Crystal & Case & Functional & Remark & Decadic logarithm of the uptake rate ratio r(Cu(111))/r(Si2N2O) at 150 °C & Decadic logarithm of the uptake rate ratio r(Cu(111))/r(Si2N2O) at 250 °C \\
\hline
bare Cu(111) versus amorphous Si2N2O with 1.7 NH2, 3.4 OH and 3.4 NH per nm² & initial uptake of tetrakis(tert-butoxo)hafnium with no inhibitor, precursor at 10 Pa & transition-state theory on r2SCAN+rVV10 (no better than guessing on published processes) & this method missed its lab check on sticking probabilities; first steps on ideal surfaces, not a film's selectivity; one patch of a glass that a learned potential made; the slab has a lower form; this approach missed its lab check on selectivity & 0.0 & -0.3 \\